Computed values

Formula, experimental value, Method, Cell parameter a [Å]
fcc Cu, a = 3.61 Å (cubic), revTPSS, 3.557